Compound & System & Method & Remark & Shortest Hf–O bond length [angstrom] & Largest bonded Hf–O distance [angstrom] & d(Hf–O_ads) [angstrom] \\
\hline
pristine monoclinic HfO2(001) & surface Hf atom (bonded to 6 O, and to O of the adsorbate; 1.1 Å below the adsorbate-free surface's top heavy atom) beside reacted HCOOH (split into CHO2 (on Hf) and H (on O)), coverage 0.95 per nm² & r²SCAN+rVV10 & the surface is metastable, as it has a lower form; other products may be lower & 1.99 & 2.31 & 2.25 \\